According to PET-MAD-S 1.6 (machine-learned potential), YSc₂In₂N₅ (R3m) has a formation energy of -1.25 eV/atom.
According to PET-OMAD-S (machine-learned potential), LiAg2PSe4 (I-42m) has a formation energy of -0.29 eV/atom.
According to rMS-RPBEl, PtAg (Pmmn) (remark: doubtful: it includes the strain energy of another functional's geometry) has a formation energy of 0.01 eV/atom.
At the GGA-PBEsol level, Nb₄Ir₅ (I4/mmm) shows a formation energy of -0.49 eV/atom.